compound; symmetry; theory; result
Pb3Ba; R-3m; DFT-r2SCAN; "Ba 5p orbital occupancy per atom 5.9; normalized first moment of the occupied Ba 5p projected density of states about E_F -14.07 eV; Pb 6s orbital occupancy per atom 1.8; normalized first moment of the occupied Pb 6s projected density of states about E_F -8.30 eV; Pb 6p orbital occupancy per atom 2.6; normalized first moment of the occupied Pb 6p projected density of states about E_F -2.09 eV"
Fe8TiY3; R3m; DFT-r2SCAN; "Y 4d orbital occupancy per atom 2.4; normalized first moment of the occupied Y 4d projected density of states about E_F -1.83 eV; Ti 3d orbital occupancy per atom 2.8; normalized first moment of the occupied Ti 3d projected density of states about E_F -1.34 eV; Fe 3d orbital occupancy per atom 6.8; normalized first moment of the occupied Fe 3d projected density of states about E_F -2.09 eV"
Sc4NbGa3; I4/mcm; DFT-r2SCAN; "Ga 4p orbital occupancy per atom 2.7; normalized first moment of the occupied Ga 4p projected density of states about E_F -2.00 eV"
Ce2SrSe4; I-42d; r2SCAN+rVV10; "Ce 5d orbital occupancy per atom 1.8; Ce 4f orbital occupancy per atom 1.2; occupied Ce 4f band centre relative to the VBM -0.20 eV; Se 4p orbital occupancy per atom 4.8; occupied Se 4p band centre relative to the VBM -2.74 eV"
SrCuSe2O6; C2/c; DFT-r2SCAN; "Cu 3d orbital occupancy per atom 9.2; occupied Cu 3d band centre relative to the VBM -2.19 eV; Se 4p orbital occupancy per atom 2.1; occupied Se 4p band centre relative to the VBM -5.22 eV; O 2p orbital occupancy per atom 5.0; occupied O 2p band centre relative to the VBM -3.06 eV"
La2Ag2SnSi; P3m1; DFT-r2SCAN; "Sn 5s orbital occupancy per atom 1.4; normalized first moment of the occupied Sn 5s projected density of states about E_F -7.67 eV; Sn 5p orbital occupancy per atom 3.2; normalized first moment of the occupied Sn 5p projected density of states about E_F -2.07 eV; Si 3p orbital occupancy per atom 3.2; normalized first moment of the occupied Si 3p projected density of states about E_F -2.16 eV"
La2P4O13; C2/c; DFT-r2SCAN; "O 2p orbital occupancy per atom 4.9; occupied O 2p band centre relative to the VBM -2.77 eV"
OsZnSrO5; P-1; DFT-r2SCAN; "Zn 3d orbital occupancy per atom 9.9; normalized first moment of the occupied Zn 3d projected density of states about E_F -5.84 eV; Os 5d orbital occupancy per atom 5.0; normalized first moment of the occupied Os 5d projected density of states about E_F -5.43 eV; O 2p orbital occupancy per atom 5.0; normalized first moment of the occupied O 2p projected density of states about E_F -3.94 eV"